First-principles data

| Formula | Theory | Remark | Reaction energy at infinite separation of the adsorbed species [eV] |
|---|---|---|---|
| the reaction SiFI* → SiF* + I* on Si-terminated TaSi2(10-12) | optB88-vdW//rev-vdW-DF2 | not checked against measurements; the surface itself rearranges | -0.84 |